monoclinic B₂Al₄PAs₅ in Cm, no. 8 was studied in MACE-MPA-0 (machine-learned potential), where its heat of formation equals -0.18 eV atom⁻¹.
tetragonal AgCuIn₂S₄ in I-4, no. 82 was studied in GGA-PBEsol, where its heat of formation equals -0.48 eV atom⁻¹.
NaCaVO4 in Cmcm was studied in PBE+U, where its heat of formation equals -2.78 eV atom⁻¹.
Within DFT-LDA, monoclinic La₂YLuO₆ in Pm, no. 6 is found to have a heat of formation of -3.90 eV atom⁻¹.